Computed values

Within SevenNet-l3i5 (machine-learned potential), Sr$_{2}$BaO$_{3}$ (P$\bar{3}$m1) (-3% [0001] uniaxial strain) (remark: without LO-TO splitting) is found to have a highest phonon wavenumber at q = 0 (without LO–TO splitting) of 401 cm^-1. RuAl2 (I4/mmm) (+0.5% biaxial strain in the (001) plane) was studied in PBEsol (remark: without LO-TO splitting), where its highest phonon wavenumber at q = 0 (without LO–TO splitting) equals 450 cm^-1. Tl$_{2}$Sc$_{3}$La$_{3}$C$_{2}$ (P$\bar{4}$m2) (+3% biaxial strain in (001), no Poisson relaxation) was studied in PBEsol, where its total energy per atom referenced to zero strain equals 18.69 meV/atom and its average in-plane normal stress (+ tensile, − compressive) equals 4.205 GPa. Within PBE, beta-Sn3N4 (P63/m) (remark: doubtful: it includes the strain energy of another functional's geometry) is found to have an enthalpy of formation of 0.32 eV per atom. Within TPSS, Ni$_{4}$BC (I422) is found to have a computed energy gap of 0.00 eV. Within optB86b-vdW, Ti$_{2}$VHfO$_{8}$ (Cmm2) (+1% biaxial strain in (100), no Poisson relaxation) (remark: doubtful) is found to have a spin polarization ratio near the Fermi energy of 91.41 %. Al$_{3}$TiN$_{4}$ (P$\bar{4}$3m) was studied in PBEsol, where its density of states within about 0.2 eV of the Fermi energy equals 0.464 states/eV per atom and its largest local spin magnetic moment μ$_{spin}$ equals 0.146 μB. Within PBE, HgTe (P3221) (-0.5% biaxial strain in the (0001) plane) is found to have a computed lowest direct bandgap of 0.757 eV. Measurements on unstrained HgTe (F-43m) find a band gap of 0.0 eV (300 K). Cd5HgTe6 (C2/m) was studied in PBE, where its enthalpy of formation equals -0.25 eV per atom. layered LCO (R$\bar{3}$m) (biaxially strained by -0.5% in the (11$\bar{2}$0) plane) was studied in PBEsol, where its total energy per atom referenced to zero strain equals 0.526 meV/atom and its average in-plane normal stress (+ tensile, − compressive) equals -1.653 GPa. Within LDA, GeSb$_{2}$Se$_{4}$ (I$\bar{4}$m2) (remark: doubtful: it includes the strain energy of another functional's geometry) is found to have an enthalpy of formation of -0.12 eV per atom. Within LDA, WTaN$_{2}$ (P3m1) (+2% [0001] uniaxial strain) is found to have a computed energy gap of 0.00 eV.